DFT results

Calculations on calcium tin oxide (Ca2SnO4) in Pbam (+3% (001) biaxial strain, out-of-plane dimension fixed) with DFT-HSE06 (remark: without LO-TO splitting) yield a top optical phonon of 599 cm⁻¹.
With DFT-HSE06, we obtain for BaLa2Au in P4mm (remark: without LO-TO splitting) a top optical phonon of 108 cm⁻¹.
Calculations on Al3 Bi2 Ga1 N2 in Cmm2 with HISS (remark: without LO-TO splitting) yield a top optical phonon of 775 cm⁻¹.
Calculations on magnesium yttrium tin nitride (MgY2SnN4) in I-42m with DFT-HSE06 (remark: without LO-TO splitting) yield a top optical phonon of 628 cm⁻¹.